{"formula": "Ti2Mo2Ge3Si5", "sg": "Amm2", "xc": "optB88-vdW", "formation energy per atom [eV atom⁻¹]": -0.15}
{"formula": "orthorhombic Li5PS4Cl2", "sg": "Amm2, no. 38", "case": "[010] axis strained by +1.5%, remaining dimensions unchanged", "xc": "hybrid DFT (HSE06)", "computed band gap [eV]": 4.01}
{"formula": "CdSiO3", "sg": "Cm", "xc": "DFT (r2SCAN)", "remark": "doubtful: the gap is so narrow that the bands may be inverted", "me* [m₀]": 0.30}
{"formula": "tetragonal SnCdO2", "sg": "P4mm, no. 99", "xc": "LDA+U", "me* [m₀]": 0.36}
{"formula": "orthorhombic SnGeO4", "sg": "Pmn21, no. 31", "case": "+2% equibiaxial strain in (010), other strain components zero", "xc": "PET-OMat-S (machine-learned potential)", "energy difference ΔE with respect to the unstrained lattice [meV per atom]": 11.90, "avg. in-plane stress (+ = tension) [GPa]": 8.117}
{"formula": "Ni3Te2", "sg": "P21/m", "case": "-0.5% biaxial strain in the (001) plane", "xc": "DFT (LDA)", "density of states within about 0.2 eV of the Fermi energy [states/eV per atom]": 0.816}
{"formula": "AgCuHgI4", "sg": "P222", "case": "-2% biaxial strain in the (001) plane", "xc": "GFN1-xTB (tight binding)", "energy difference ΔE with respect to the unstrained lattice [meV per atom]": 2.818, "avg. in-plane stress (+ = tension) [GPa]": -0.640}
{"formula": "trigonal ZrTaSnSe6", "sg": "P3m1, no. 156", "case": "-0.5% uniaxial deformation along [11-20]", "xc": "r2SCAN+D3(BJ)", "density of states within about 0.2 eV of the Fermi energy [states/eV per atom]": 0.290, "energy difference ΔE with respect to the unstrained lattice [meV per atom]": 0.234, "uniaxial stress (+ tensile, − compressive) [GPa]": -0.593}
{"formula": "monoclinic Pd3Ag3Sn2", "sg": "Pm, no. 6", "case": "same cell size and shape as Ni3Ag3Sn2", "xc": "DFT-PBEsol", "density of states within about 0.2 eV of the Fermi energy [states/eV per atom]": 0.407}
{"formula": "Mo2Se3Te", "sg": "P3m1", "case": "-1.5% biaxial strain in the (0001) plane", "xc": "LDA (VWN)", "me* [m₀]": 0.47}
{"formula": "HgZn3S4", "sg": "P-4m2", "case": "-1.2% biaxial strain in the (001) plane", "xc": "Stillinger-Weber (force field)", "lowest Γ-point phonon frequency excluding acoustic modes (imaginary reported as negative) [cm⁻¹]": 54.92}
{"formula": "tetragonal CaMg2Pb", "sg": "P4/mmm, no. 123", "xc": "DFT-PBEsol", "atomic volume [A^3/atom]": 27.1}
{"formula": "hexagonal W2CGe", "sg": "P63/mmc, no. 194", "xc": "DFT (r2SCAN)", "formation energy per atom [eV atom⁻¹]": 0.19}
{"formula": "monoclinic Ge3SSeTe", "sg": "Cm, no. 8", "case": "[010]–[001] shear strain: +6.75%", "xc": "GLLB-SC", "computed direct band gap [eV]": 0.699}
{"formula": "monoclinic Ge5Si2C3", "sg": "Cm, no. 8", "case": "pressure: 8 GPa", "xc": "DFT (r2SCAN)", "lattice parameter a [Å]": 20.90, "b [Å]": 2.810, "c-axis lattice parameter [Å]": 4.588, "theoretical density [g/cm³]": 5.727, "mean nearest-neighbour distance [Å]": 1.998, "shortest center-to-vertex distance in the Ge coordination polyhedron [Å]": 1.897}
{"formula": "trigonal Mo2S3Te", "sg": "P3m1, no. 156", "case": "+0.5% uniaxial deformation along [11-20]", "xc": "rVV10", "average lateral strain [%]": -0.108}
{"formula": "orthorhombic KLiTa2O6", "sg": "Pmm2, no. 25", "xc": "DFT (LDA)", "me* [m₀]": 0.47}
{"formula": "trigonal Mg5ZnO6", "sg": "P31m, no. 157", "case": "[11-20]–[0001] shear strain: +1.5%", "xc": "DFT-PBE", "me* [m₀]": 0.33}
{"formula": "Sn3GeSe4", "sg": "Cm", "xc": "rev-vdW-DF2", "mean distance between the Se site and its first-shell neighbors [Å]": 2.885}
{"formula": "triclinic Si9Ge3N16", "sg": "P1, no. 1", "case": "(100) plane strained biaxially by -1%", "xc": "HSE06@PBE", "computed band gap [eV]": 5.48}
{"formula": "rhombohedral ZnSnO3", "sg": "R32, no. 155", "xc": "DFT (LDA)", "remark": "without LO-TO splitting", "ω_max(Γ) [cm⁻¹]": 648}
{"formula": "monoclinic HfSi2O6", "sg": "C2, no. 5", "xc": "DFT-PBE", "me* [m₀]": 0.56}
{"formula": "orthorhombic FePtNi2", "sg": "Pmmm, no. 47", "case": "(001) plane strained biaxially by -1.2%", "xc": "AM05", "total magnetic moment per atom [Bohr magnetons per atom]": 1.06}
{"formula": "cubic Cs2NiF6", "sg": "Fm-3m, no. 225", "xc": "CHGNet 0.3.0 (machine-learned potential)", "atomic volume [A^3/atom]": 20.5}